First-principles data

clean Mo(110), surface Mo atom (bonded to 10 Mo, and to N of the adsorbate; 0.2 Å above the adsorbate-free surface's top heavy atom; one of 3 alike) beside intact adsorbed HfCp(NMe2)3, surface coverage 0.89 nm⁻² | r2SCAN on r2SCAN+rVV10 geometries | Bader charge of Mo (ground state) 0.17 e | Bader charge of Mo (with the core hole, counting its charge) -0.28 e | range of the initial-state Mo 3d5/2 shifts over the like atoms (highest less lowest) 0.09 eV